Within DFT (r2SCAN), RhPt3Sb8 (space group R-3, No. 148) is found to have a formation energy from the elements of -0.51 eV atom⁻¹. La4Y4Sc (space group I4/mmm, No. 139) was studied in PBEsol+SOC, where its formation energy from the elements equals 0.04 eV atom⁻¹. Within MS2, Cd4SnGe3As8 (space group C2, No. 5) (remark: doubtful: it includes the strain energy of another functional's geometry) is found to have a formation energy from the elements of -0.07 eV atom⁻¹. Within DFT-PBEsol, CsRbPdH4 (space group P-4n2, No. 118) is found to have a formation energy from the elements of -0.31 eV atom⁻¹. Within PET-OMat-S (machine-learned potential), Nb2MoSi2 (space group P4/mbm, No. 127) is found to have a formation energy from the elements of -0.55 eV atom⁻¹. Within DFT-PBEsol, Co4AlSi3Ge4 (space group I-42m, No. 121) is found to have a formation energy from the elements of -0.36 eV atom⁻¹. Sb2STe2 (space group Pm, No. 6) was studied in MACE-MPA-0+D3(BJ) (machine-learned potential), where its formation energy from the elements equals -0.19 eV atom⁻¹. Within MACE-MPA-0 (machine-learned potential), In4Ga3N7 (space group I-4m2, No. 119) is found to have a formation energy from the elements of -0.16 eV atom⁻¹. InGa2AlP2N2 (space group P2, No. 3) was studied in WC (remark: doubtful: it includes the strain energy of another functional's geometry), where its formation energy from the elements equals -0.29 eV atom⁻¹. HfAgAu3 (space group Amm2, No. 38) was studied in PET-MAD-S 1.6 (machine-learned potential), where its formation energy from the elements equals -0.26 eV atom⁻¹. CoAu2AgIn (space group P3m1) was studied in DFT-PBEsol, where its formation energy from the elements equals 0.15 eV atom⁻¹. AgAs2 (space group P21/c) was studied in PET-OMat-S (machine-learned potential), where its formation energy from the elements equals 0.06 eV atom⁻¹. Y2Co2Ga (space group Cmmm, No. 65) was studied in DFT (r2SCAN) (remark: doubtful), where its formation energy from the elements equals -0.33 eV atom⁻¹. TaRu3 (space group P63/mmc) was studied in DFT-PBEsol, where its formation energy from the elements equals -0.16 eV atom⁻¹. BaSr2Zn4 (space group Immm, No. 71) was studied in DFT-PBEsol, where its formation energy from the elements equals -0.16 eV atom⁻¹. Within SevenNet-l3i5 (machine-learned potential), FePb2 (space group I4/mcm) is found to have a formation energy from the elements of 0.33 eV atom⁻¹.